Fe7Sn (I4/mmm), -3% uniaxial strain along [001] by PBEsol -> lattice constant a 4.073 Å, lattice constant c 11.54 Å, density 8.841 g/cm³, mean distance to the nearest neighbour 2.462 Å, shortest distance from Sn to its first shell of neighbours 2.567 Å, longest distance from Sn to its first shell of neighbours 2.884 Å
rhombohedral Al4B3N3As4 (No. 160) by SCAN -> density of states within about 0.4 eV of the Fermi level 0.195 states/eV per atom
tetragonal Pd-Ni-Al compound Pd2Ni2Al (No. 139) by r2SCAN -> density of states within about 0.2 eV of the Fermi level 0.677 states/eV per atom, spin polarisation near the Fermi level -54.02 %, largest spin moment on one atom 0.702 μB
monoclinic Ta2Zr4SiC4 (No. 12) by optB88-vdW -> density of states within about 0.4 eV of the Fermi level 0.335 states/eV per atom
tetragonal AuRbCs4O2S (No. 123) by r2SCAN -> volume 35.9 Å³/atom
monoclinic niobium tin selenide Nb2Sn3Se10 (No. 12), lattice parameters set to Nb2Sn3S10 values by r2SCAN+D3(BJ) -> calculated band gap 0.00 eV
orthorhombic hafnium titanium niobium silicide HfTiNb2Si4 (No. 47) by r2SCAN+SOC -> volume 15.8 Å³/atom
tetragonal Ti-Fe-Au compound Ti4FeAu (No. 123) by r2SCAN -> density of states within about 0.2 eV of the Fermi level 0.541 states/eV per atom
monoclinic selenium (No. 15) by r2SCAN+D3(BJ) -> mean electron mass 0.77 m_e
trigonal Ga2B2As3Sb (No. 156), biaxial ε∥ = -2%, (10-10) plane by r2SCAN -> volume 18.8 Å³/atom
tetragonal Ba-Mg-La-Fe compound BaMg2LaFe (No. 123), P4/mmm ordering by r2SCAN -> calculated band gap 0.00 eV
Ag2LiSbTe4 (I-42m) by r2SCAN -> shear modulus (Hill average) 10.50 GPa, Young's modulus (Hill average) 28.29 GPa, elastic constant C11 37.98 GPa, elastic constant C12 24.89 GPa, elastic constant C13 28.04 GPa